Computed values

Within rev-vdW-DF2, an ordered monolayer of the thiol C18H38S (R-SH → RS* + H*, R = octadecyl, H* on a surface anion) on clean rutile GeO₂(110) (3.74 molecules/nm², 2 per cell) (remark: sensitive to the slab's thickness) is found to have a N_gauche in the tails of 0 per cell, a mean number of surface anchoring bonds of 1 per molecule and a bond length ⟨r(S_mol–Ge_surf)⟩ of 2.33 Å. hydrogen interstitial defect in a-In-Sn-O, In/Sn = 5/1 (sample #4, 155 atoms) was studied in HSE06 + transition-state theory with r²SCAN prefactors (remark: a learned potential made the glass; the activation energy is too high, to judge by measurements on In-Ga-Zn oxides), where its log₁₀(D / cm² s⁻¹) in charge state +1 at 100 °C equals -21.0, its log₁₀(D / cm² s⁻¹) in charge state +1 at 200 °C equals -16.8, its log₁₀(D / cm² s⁻¹) in charge state +1 at 300 °C equals -14.1 and its log₁₀(D / cm² s⁻¹) in charge state +1 at 400 °C equals -12.3. Within ωB97X-D3(BJ), the activated complex in the gas-phase addition reaction between MoO₂Br₂ and HBr that gives MoO(OH)Br₃ (via the spin-singlet route) is found to have a H-Br distance (breaking bond) of 1.73 Å, a MBO of the breaking H–Br bond of 0.46, a Mo-Br distance (forming bond) of 2.94 Å, a Mayer bond order of the developing molybdenum–bromine bond of 0.51, a H-O distance (forming bond) of 1.19 Å and a Mayer bond order of the developing hydrogen–oxygen bond of 0.46. The S_O-Sn_Hf complex in monoclinic HfO₂ (P2₁/c, monoclinic) (charge -2, on the O site with 3 Hf at 2.04 to 2.14 Å, atom: Hf with 6 O at 2.08 to 2.29 Å and 1 S at 2.38 Å, 2.4 Å from the defect) was studied in r2SCAN, where its net Bader charge on Hf in the ground state equals 2.53 e and its defect-induced change in the Bader charge on hafnium equals -0.12 e. Within LDA on r²SCAN+rVV10 geometries, a free-standing (101) slab of polar orthorhombic (Pca21) ZrO₂ with 8 cation layers (c as the polar axis, 2 O removed from each side per 37 Å² cell, 2 F added for every O removed) (remark: not checked against measurements; includes the effect of the field from its faces' net charge; the bare film is only metastable; it may have no barrier to the lower form; only metastable) is found to have a ΔE_rxn per O exchanged for 2 F (clean-slab reference, HF consumed, H₂O formed, negative if favored) of -2.580 eV. Within HSE06+D3(BJ)//r²SCAN+rVV10, an adsorbed tin cluster of 6 atoms on single-layer WS₂ (unreacted on the surface) (remark: the same calculation in r2SCAN+rVV10 missed its lab check; the flat form isn't level) is found to have an E(heaped or upright) − E(flat-lying) of -0.65 eV. the reaction Ni(Me-amd)2* → Ni(Me-amd)* + Me-amd* on Al/Ni-terminated NiAl(110) precovered with 4.9 CN per nm² (1.64 nm² cell, Me-amd: N,N'-dimethylacetamidinate) was studied in RPBE//rev-vdW-DF2 (remark: the saddle has no imaginary mode on a rigid slab; the barrier may be too low, as DFT didn't follow the whole path), where its barrier height from the adsorbed reactant to the transition state equals 0.61 eV. Within PBEsol on rescaled r²SCAN geometries, a freestanding 1.11-nm-thick (001)-oriented thin film of orthorhombic NiSi (Pnma, orthorhombic) (16 atomic layers, Si termination top and bottom, bulk-truncated d_12(Si–Ni) = 0.59 Å, ordered N adatoms (5.9 nm⁻²) on the top face only, 300 K, I ∥ [010]) (remark: not checked against measurements) is found to have a ballistic conductance per unit width at E − E_F = -0.2 eV of 8.92 G₀/nm, a ballistic conductance per unit width at E − E_F = -0.1 eV of 8.87 G₀/nm, a ballistic conductance per unit width at E − E_F = +0.1 eV of 8.61 G₀/nm and a ballistic conductance per unit width at E − E_F = +0.2 eV of 7.43 G₀/nm. Within detailed balance with unit sticking on rev-vdW-DF2, O2 adsorbed on Al/Ru-terminated RuAl(110) (remark: this method missed its lab check on binding energies; some starts fell apart, so it may be short-lived) is found to have a log₁₀ of the desorption rate coefficient in s⁻¹ at 200 °C of -7.2, a log₁₀ of the desorption rate coefficient in s⁻¹ at 300 °C of -3.1 and a log₁₀ of the desorption rate coefficient in s⁻¹ at 400 °C of -0.3. Y_Mo–H_ad defect pair in a free-standing trigonal-prismatic (2H) MoS₂ monolayer was studied in rev-vdW-DF2 (remark: the same atoms are lower as another defect; such values missed their lab check), where its charge-state transition level (1+/0) referenced to the VBM equals -0.16 eV, its donor ionization energy (1+/0) equals 1.89 eV, its Fermi-level position of the +1/0 charge-state transition, with the vacuum level as zero equals -6.32 eV, its acceptor ionization energy (0/1-) equals 0.83 eV, its charge-state transition level (0/1-) under the CBM equals 0.90 eV and its Fermi-level position of the 0/-1 charge-state transition, with the vacuum level as zero equals -5.33 eV. Within r2SCAN, hexagonal ZnO (P6₃mc, hexagonal) (wurtzite phase, tensile loading along [0001] at a fixed pressure of −2 GPa, remaining stresses relaxed, stress and strain measured from the hydrostatically loaded crystal) is found to have a [21̄1̄0] lateral strain at a longitudinal tensile strain of 15% of -3.2 %, a [21̄1̄0] lateral strain at a longitudinal tensile strain of 15.6% of -3.1 %, a [21̄1̄0] lateral strain at a longitudinal tensile strain of 16.2% of -3.0 % and a [21̄1̄0] lateral strain at a longitudinal tensile strain of 17.5% of -0.6 %. Within r2SCAN, Ta migration by the interstitial mechanism in NbSi2 (P6222) is found to have a μ(Ta) at the transition state of 0 Bohr magnetons, a defect relaxation volume in the saddle-point configuration of 24.2 Å³, a shortest Ta-Si interatomic distance at the saddle point of 2.40 Å and a shortest Ta-Nb interatomic distance at the saddle point of 2.56 Å. An O atom (bonded to 3 Ga at 1.83 to 2.00 Å) in non-crystalline In-Ga oxide of metal composition In:Ga = 1:5 (defect-free quenched configuration #5) was studied in r²SCAN with semicore states (remark: such values missed their lab check; a learned potential made the glass), where its ¹⁷O NMR quadrupolar coupling parameter C_Q equals 5.12 MHz. Within DLPNO-CCSD(T)/CBS//B3LYP-D4 plus ωB97M-V/SMD solvation, Zr–N bond cleavage in ZrF₃-NH₂ (a cluster model of an oxidized zirconium nitride surface) by HF₂⁻ in aqueous solution (3 additional explicit waters, etchant concentration 1 mol/L, via initial coordination of the entering group to the metal) (remark: this method missed its lab check; the change with temperature is unreliable; the metal has fewer neighbors than in many solids, so may react far more easily than its film; the metal may hold too few waters; ωB97M-V's barriers on metals are below measured ones) is found to have a log10 of the pseudo-first-order Eyring rate constant per bond in s⁻¹ at 80 °C and 1 mol/L etchant of 5.5. The reaction Ca-O + HF → Ca-F + H-O of one molecule with one Ca-O bond in CaMgSi₂O₆ in non-crystalline form (2-bond average, typical sites) was studied in r²SCAN on r²SCAN+rVV10 geometries (remark: barely checked against measurements; a learned potential made the glass; probably about 0.2 eV too low, to judge by coupled cluster on molecules; the search is unsure in glasses with a metal; many such bonds gave no path; the molecule may have easier ways to react; at some sites the attacked bond doesn't fully break), where its saddle-point energy (isolated molecule + pristine glass taken as zero) equals 0.27 eV. O vacancy in amorphous Ga–Zn–O with a cation ratio Ga:Zn of 1:2 was studied in HSE06 (relaxed in HSE06) (remark: a learned potential made the glass; not checked against measurements; the RPA puts such levels lower in energy), where its standard deviation over sites of the Fermi level at which charge states +2 and 0 have equal formation energy equals 0.29 eV.